Q: What does r2SCAN+rVV10 give for CuSnSbS4 (Pnma)?
A: The formation energy is -0.38 eV per atom.

Q: What does r2SCAN+U give for MnInO2(BO3) (P4bm, #100)?
A: The formation energy is -1.91 eV per atom.

Q: What does r2SCAN give for Mg2Si2As3P (C2)?
A: The formation energy is -0.45 eV per atom.

Task: estimate the r2SCAN result for MoCrAl2Ge2 (C2, #5).
Answer: formation energy -0.17 eV per atom

Q: What does r2SCAN give for Al2HfN3 (P3m1, #156)?
A: The formation energy is -1.70 eV per atom.

Q: What does r2SCAN+U give for Ni2IrO5 (P-1, #2)?
A: The formation energy is -1.02 eV per atom.

Task: estimate the r2SCAN result for Ni5B3 (Amm2, #38).
Answer: formation energy -0.24 eV per atom

Q: What does r2SCAN+rVV10 give for Bi3NbO3 (P-1, #2) (without spin polarization)?
A: The formation energy is -1.51 eV per atom.

Q: What does r2SCAN+U give for Cs2U2O7 (C2/m, #12)?
A: The formation energy is -2.98 eV per atom.
Measurements on it find a formation enthalpy of -3220 kJ/mol, or -3.0339 eV/atom (298.15 K).

Q: What does r2SCAN give for La2ThFe3Co10Ni2 (C2)?
A: The formation energy is -0.01 eV per atom.

Task: estimate the r2SCAN+rVV10 result for MgAuScSiS4 (P1, #1).
Answer: formation energy -1.27 eV per atom

Q: What does r2SCAN give for Y2Pt3Si (Pmc21)?
A: The formation energy is -1.22 eV per atom.

Q: What does r2SCAN give for CaLaMnC2 (Pnma, #62)?
A: The formation energy is -0.14 eV per atom.

Task: estimate the r2SCAN result for magnesite (MgCO3) (R-3c, #167).
Answer: formation energy -2.21 eV per atom
As measured, MgCO3 (R-3c) has a formation enthalpy of -1095.8 kJ/mol (magnesite, 298.15 K).

Task: estimate the r2SCAN result for Ti4C (R-3m, #166).
Answer: formation energy -0.41 eV per atom

Task: estimate the r2SCAN+rVV10 result for PtRh2Se5 (P-1, #2) (without spin polarization).
Answer: formation energy -0.45 eV per atom

Task: estimate the r2SCAN result for Ge3N4 (Pnma).
Answer: formation energy -0.06 eV per atom
In the lab, Ge3N4 (phase not stated) shows a formation enthalpy of -15.7 kcal/mol (298 K).

Q: What does r2SCAN+rVV10 give for MgCr2ZrTe5 (Cm, #8)?
A: The formation energy is -0.73 eV per atom.

Task: estimate the r2SCAN+rVV10 result for Y2PtSe4 (Pbam).
Answer: formation energy -1.63 eV per atom

Q: What does r2SCAN give for SrInRuO5 (Fmmm, #69)?
A: The formation energy is -1.71 eV per atom.

Task: estimate the r2SCAN result for TiVN2 (P2/c, #13).
Answer: formation energy -1.62 eV per atom

Task: estimate the r2SCAN result for FeNi3 (P63/mmc, #194).
Answer: formation energy -0.11 eV per atom

Q: What does r2SCAN give for Cd7Cr22S40 (C2)?
A: The formation energy is -0.99 eV per atom.

Q: What does r2SCAN give for In3N (R-3c, #167)?
A: The formation energy is 0.32 eV per atom.